Calculations on a surface Ni atom (bonded to 4 Si, and to Cl of the adsorbate; 0.2 Å above the adsorbate-free surface's top heavy atom; one of 2 alike) beside intact adsorbed SiH2Cl2 on bare NiSi(010), in the setting Pnma, whose b is the shortest axis (coverage 0.89 per nm²) with PBEsol ΔSCF on r2SCAN+rVV10 geometries (remark: its lab check passed, but had no case like this; the thin slab distorts; the surface is metastable, as it has a lower form; at best metastable, as a reacted form is lower) yield a XPS chemical shift of Ni 2p3/2 from the substrate component of -0.83 eV.